DFT results

Compound, System, Functional, Remark, Thermochemical threshold energy at 0 K [eV]
electron-impact fragmentation of MoF4Cl gas into the cation MoF4⁺ and the atomic anion Cl⁻, -, ωB97M-V//ωB97X-D3(BJ), not checked against measurements, 8.54
gas-phase dissociative ionization e⁻ + GeCl3(NEt2) → GeCl2(NEt2)⁺ + Cl + 2 e⁻, -, B2GP-PLYP-D3(BJ)//ωB97X-D3(BJ), not checked against measurements, 10.88
electron-impact fragmentation of GeHI2 gas into the cation GeHI⁺ and the atomic anion I⁻, -, PBE0-D3(BJ)//ωB97X-D3(BJ), not checked against measurements, 7.45
gas-phase ion-pair formation e⁻ + Mo(CO)2(PMe3) → Mo(CO)(PMe3)⁻ + CO⁺ + e⁻, -, r2SCAN-D4//ωB97X-D3(BJ), not checked against measurements; a ground state's spin is unsure, 16.05
gas-phase EI fragmentation RuH2(CO)3 + e⁻ → [RuH(CO)3]⁺ + H + 2e⁻, -, PBE0-D3(BJ)//ωB97X-D3(BJ), not checked against measurements, 10.15
gas-phase dissociative electron attachment e⁻ + Ir(EtCp)(cod) → Ir(cod)⁻ + EtCp, "cod: 1,5-cyclooctadiene", PBE0-D3(BJ)//ωB97X-D3(BJ), not checked against measurements, 4.54
gas-phase dissociative electron attachment e⁻ + MoCl(PMe3) → MoCl⁻ + PMe3, -, PBE0-D3(BJ)//ωB97X-D3(BJ), not checked against measurements; a ground state's spin is unsure, 0.61
the gas-phase dissociative electron attachment e⁻ + WSCl2 → WCl2⁻ + S, -, CCSD(T)//ωB97X-D3(BJ), not checked against measurements; a ground state's spin is unsure, 3.49
ionizing collision of an electron with a free TaF3(NH2) molecule producing TaF2(NH2) + F⁺ + 2e, -, B2GP-PLYP-D3(BJ)//ωB97X-D3(BJ), not checked against measurements, 23.12
the gas-phase dissociative ionization e⁻ + SiF3(OSiMe3) → SiF2(OSiMe3) + F⁺ + 2 e⁻, -, B2GP-PLYP-D3(BJ)//ωB97X-D3(BJ), not checked against measurements, 24.36
gas-phase dissociative ionization e⁻ + SiPhCl3 → SiCl3⁺ + Ph + 2 e⁻, -, PBE0-D3(BJ)//ωB97X-D3(BJ), not checked against measurements, 12.17
electron-impact polar dissociation of SbI gas to I⁻ + Sb⁺, -, ωB97M-V//ωB97X-D3(BJ), not checked against measurements; an atom's spin-orbit lowering may be too small, 7.66
gas-phase dissociative attachment (e + Mo(CO)(N2) → CO + Mo(N2)⁻), -, CCSD(T)//ωB97X-D3(BJ), not checked against measurements; a ground state's spin is unsure, 0.30
the gas-phase ion-pair formation e⁻ + Cr(CO)4 → Cr(CO)3⁻ + CO⁺ + e⁻, -, B2GP-PLYP-D3(BJ)//ωB97X-D3(BJ), not checked against measurements; the double hybrid and the other functionals disagree; a ground state's spin is unsure, 15.65
gas-phase ion-pair formation e⁻ + Ta(NtBu)(NEt2)3 → Ta(NtBu)(NEt2)2⁻ + NEt2⁺ (rearranged) + e⁻, -, r2SCAN-D4//ωB97X-D3(BJ), not checked against measurements, 8.57
the gas-phase dissociative ionization e⁻ + MoO2Cl(NEtMe) → MoO2Cl + NEtMe⁺ (rearranged) + 2 e⁻, -, B2GP-PLYP-D3(BJ)//ωB97X-D3(BJ), not checked against measurements, 9.07